formula; space group; system; functional; remark; result
CuPt6Cr; Fm-3m, cubic; -; MGGAC; -; magnetic moment per atom 0.4 Bohr magnetons per atom
ordered In0.4Al0.6P; R3m, rhombohedral; (0001) biaxial strain, ε = -1%; GGA-PBEsol; -; mean atomic volume 22 Å^3/atom
ordered Hf0.25Zr0.75Si0.5Ge0.5; Pm, monoclinic; -; PET-MAD-S 1.6 (machine-learned potential); -; E_form -0.9 eV per atom
BiTiSrNaO6; F-43m, cubic; -; rMS-RPBEl; -; mean atomic volume 13 Å^3/atom
Nb2Ge; I4/mcm; -; r²SCAN; -; E_form -0.4 eV per atom
Mg2SnSe4; Fd-3m; -0.8% biaxial strain in the (001) plane; GGA-PBEsol; -; "elastic strain energy 0.565 meV per atom; average in-plane normal stress (+ tensile, − compressive) -0.445 GPa"
CmPt2; Fd-3m, cubic; -1% uniaxial deformation along [111]; GGA-PBEsol; -; mean atomic volume 18 Å^3/atom
WAu2S4; I-42m, tetragonal; -; rev-vdW-DF2; -; E_form -0.3 eV per atom
In5RuSc; P4/mmm, tetragonal; -; vdW-DF2; -; mean atomic volume 25 Å^3/atom
AlAuAg2; P4/mmm, tetragonal; -; PET-OMAD-S (machine-learned potential); -; E_form -0.1 eV per atom
AgS; C2/c, monoclinic; -; r²SCAN; -; bulk modulus K 49 GPa
ordered Cd0.75Hg0.25Te; Fmm2, orthorhombic; -0.75% uniaxial deformation along [110]; PET-OMat-S (machine-learned potential); -; mean atomic volume 36 Å^3/atom
SnZnRb2Te4; I-42m, tetragonal; -; GGA-PBEsol; -; mean atomic volume 34 Å^3/atom
CaIrO3-type Ga2O3; -; -; GFN1-xTB (tight binding); -; energy per atom referenced to the C2/m structure 351.9 meV per atom
Mo2VSi3C6; P3m1, trigonal; -; r²SCAN; -; E_form 0.1 eV per atom
Cu2BeGeS4; C2, monoclinic; -; GGA-PBEsol; doubtful: it relaxed to a cell whose proportions differ from the given one's by over 8%; mean atomic volume 17 Å^3/atom
Mg5TeSe4; Immm; +2% biaxial strain in the (100) plane, other dimensions held; HSE; -; calculated energy band gap 1.5 eV
Pt7Si; Fm-3m; -; OFR2; -; E_form -0.2 eV per atom
AsFI2; Cm, monoclinic; -; mTASK; doubtful; orientationally averaged effective hole mass (harmonic average) 0.504 m_0
C20H18N4; P-1; -; PET-MAD-S 1.6+D3(BJ) (machine-learned potential); -; E_form 0.0 eV per atom
ordered Ga0.5Al0.5P0.5As0.5; P3m1, trigonal; (0001) biaxial strain, ε = +1.5%; GW (G0W0 from PBE); -; calculated smallest direct gap 1.517 eV
Sn4CuPt3Ba2; P-4m2, tetragonal; at p = 1.5 GPa; HSE; -; DOS within ~0.2 eV of E_F 0.411 states/eV per atom
In3Se4; R-3m; -; BEEF-vdW; -; mean atomic volume 28 Å^3/atom
AlFeSi2; Cmcm, orthorhombic; -; TPSS; doubtful: it includes the strain energy of another functional's geometry; E_form -0.3 eV per atom